Compound & Case & Theory & Remark & Lower bound on the orders of magnitude by which uptake is faster on W(110) than on SiO2 at 150 °C & Upper estimate of log10 of the uptake rate on W(110) relative to SiO2 at 150 °C \\
\hline
bare W(110) as against amorphous SiO2 with 4.1 × 10¹⁴ OH/cm² & initial uptake of (ethylcyclopentadienyl)(pyrrolyl)ruthenium with no inhibitor, P_prec = 10 Pa & transition-state theory on rev-vdW-DF2//r2SCAN+rVV10 (no better than guessing on published processes) & this method missed its lab check on sticking probabilities; first steps on ideal surfaces, not a film's selectivity; one patch of a glass that a learned potential made; the limits are for a further step that takes 1 s or no time; the slab has a lower form; this approach missed its lab check on selectivity; uptake on SiO2 is rough; uptake on W(110) may be too high & 0.0 & 6.9 \\